Computed values

Within PBEsol against the same mixture, MgAgSb [Cmcm] (compare: mixture) is found to have a ΔE vs. competing-phase mixture (PBEsol) of 25 meV atom⁻¹.
Within PBEsol against the same mixture, Hf7O8N4 [P1, triclinic] (compare: mixture) is found to have a ΔE vs. competing-phase mixture (PBEsol) of 30 meV atom⁻¹.
Within PBEsol against the same mixture, Cu2MgO4 [Fd-3m] (compare: mixture) is found to have a ΔE vs. competing-phase mixture (PBEsol) of 118 meV atom⁻¹.
Within PBEsol against the same mixture, BeMnO2 [P-4m2] (compare: mixture) is found to have a ΔE vs. competing-phase mixture (PBEsol) of 8 meV atom⁻¹.
La(CN2)I [P2_1/m, monoclinic] (compare: mixture) was studied in PBEsol against the same mixture, where its ΔE vs. competing-phase mixture (PBEsol) equals 12 meV atom⁻¹.
Within PBEsol against the same mixture, BaHgSn [P6_3/mmc, hexagonal] (compare: mixture) is found to have a ΔE vs. competing-phase mixture (PBEsol) of -15 meV atom⁻¹.
Within PBEsol against the same mixture, CuFe3O6 [R3, rhombohedral] (compare: mixture) is found to have a ΔE vs. competing-phase mixture (PBEsol) of -37 meV atom⁻¹.
Within PBEsol against the same mixture, Ca2Be2ZrN4 [P2_1/c, monoclinic] (compare: mixture) is found to have a ΔE vs. competing-phase mixture (PBEsol) of 45 meV atom⁻¹.
Within PBEsol against the same mixture, BaSr2As2 [P-3m1, trigonal] (compare: mixture) is found to have a ΔE vs. competing-phase mixture (PBEsol) of 15 meV atom⁻¹.
Within PBEsol against the same mixture, Chevrel-phase lead molybdenum sulfide (compare: mixture) is found to have a ΔE vs. competing-phase mixture (PBEsol) of 23 meV atom⁻¹.
Cd2SnS4 [Imma, orthorhombic] (compare: mixture) was studied in PBEsol against the same mixture, where its ΔE vs. competing-phase mixture (PBEsol) equals 36 meV atom⁻¹.
Co7Ge [Im-3m] (compare: mixture) was studied in PBEsol against the same mixture, where its ΔE vs. competing-phase mixture (PBEsol) equals 103 meV atom⁻¹.
cadmium hexafluorozirconate [Fm-3m, cubic] (compare: mixture) was studied in PBEsol against the same mixture, where its ΔE vs. competing-phase mixture (PBEsol) equals 0.0 meV atom⁻¹.
CaCuAs [P63/mmc] (compare: mixture) was studied in PBEsol against the same mixture, where its ΔE vs. competing-phase mixture (PBEsol) equals -93 meV atom⁻¹.
Ta3WC3 [R3m] (compare: mixture) was studied in PBEsol against the same mixture, where its ΔE vs. competing-phase mixture (PBEsol) equals 21 meV atom⁻¹.
SmGaSb2 [C222_1, orthorhombic] (compare: mixture) was studied in PBEsol against the same mixture, where its ΔE vs. competing-phase mixture (PBEsol) equals -12 meV atom⁻¹.
Within PBEsol against the same mixture, rubidium tetrachloroplatinate(II) [P4/mmm, tetragonal] (compare: mixture) is found to have a ΔE vs. competing-phase mixture (PBEsol) of 6 meV atom⁻¹.
strontium diazide [Fddd, orthorhombic] (compare: mixture) was studied in PBEsol against the same mixture, where its ΔE vs. competing-phase mixture (PBEsol) equals 9 meV atom⁻¹.
YBeScO4 [Pnma] (compare: mixture) was studied in PBEsol against the same mixture, where its ΔE vs. competing-phase mixture (PBEsol) equals 25 meV atom⁻¹.
Ta2NiSi2 [Immm, orthorhombic] (compare: mixture) was studied in PBEsol against the same mixture, where its ΔE vs. competing-phase mixture (PBEsol) equals -20 meV atom⁻¹.
Within PBEsol against the same mixture, Ba3Er2O6 [R-3c, rhombohedral] (compare: mixture) is found to have a ΔE vs. competing-phase mixture (PBEsol) of 13 meV atom⁻¹.
Within PBEsol against the same mixture, Li2Pd2Sn [R3m, rhombohedral] (compare: mixture) is found to have a ΔE vs. competing-phase mixture (PBEsol) of 18 meV atom⁻¹.
Li4CoO4 [Cmcm, orthorhombic] (compare: mixture) was studied in PBEsol against the same mixture, where its ΔE vs. competing-phase mixture (PBEsol) equals 115 meV atom⁻¹.
Li2CuRe3O12 [P-1] (compare: mixture) was studied in PBEsol against the same mixture, where its ΔE vs. competing-phase mixture (PBEsol) equals 21 meV atom⁻¹.
Within PBEsol against the same mixture, Tl2Hg3Se4 [C2/c, monoclinic] (compare: mixture) is found to have a ΔE vs. competing-phase mixture (PBEsol) of -17 meV atom⁻¹.
Within PBEsol against the same mixture, barium lutetium tantalate [Fm-3m, cubic] (compare: mixture) is found to have a ΔE vs. competing-phase mixture (PBEsol) of -88 meV atom⁻¹.
Within PBEsol against the same mixture, SrAlO(BO3) [P2_12_12_1, orthorhombic] (compare: mixture) is found to have a ΔE vs. competing-phase mixture (PBEsol) of 33 meV atom⁻¹.
Rb2MoSe4 [Pnma, orthorhombic] (compare: mixture) was studied in PBEsol against the same mixture, where its ΔE vs. competing-phase mixture (PBEsol) equals 49 meV atom⁻¹.